{"formula": "180° domain wall on the (100) plane of Pca2_1 ZrO₂", "case": "with the tetragonal pattern kept and the polar layers shifted by half a cell, strained across the polar axis by 0% along a and +3% along b", "xc": "PBEsol", "remark": "not checked against measurements", "wall energy [mJ/m²]": 301.4, "change in polarization across the wall, with oxygen staying in its cation tetrahedron [μC/cm²]": 99.2}
{"formula": "w-Al₀.₇₅₀Gd₀.₂₅₀N with a 180° domain wall on (10-10)", "case": "the zigzag inversion boundary IDB*, one random arrangement of 216 sites", "xc": "HSE06 on r²SCAN+rVV10 geometries", "remark": "not checked against measurements", "wall energy [mJ/m²]": 106, "mean energy barrier for one-step propagation of a planar domain wall [mJ/m²]": 437}
{"formula": "w-ZnO with a 180° domain wall on (31-40)", "case": "an IDB* with a kink every 3½ cells, whose step moves those kinks, at +3% biaxial strain across the polar axis", "xc": "PBEsol", "remark": "not checked against measurements", "wall energy [mJ/m²]": 142.9, "domain-wall migration barrier per unit area [mJ/m²]": 40.0, "polarization change from one side of the DW to the other [μC/cm²]": 145.6}
{"formula": "w-BN with a 180° domain wall on (21-30)", "case": "an IDB* with a kink every 2½ cells, whose step moves those kinks, at +4% biaxial strain across the polar axis", "xc": "r²SCAN", "remark": "not checked against measurements", "wall energy [mJ/m²]": 757.4, "domain-wall migration barrier per unit area [mJ/m²]": 610.4, "polarization change from one side of the DW to the other [μC/cm²]": 402.9}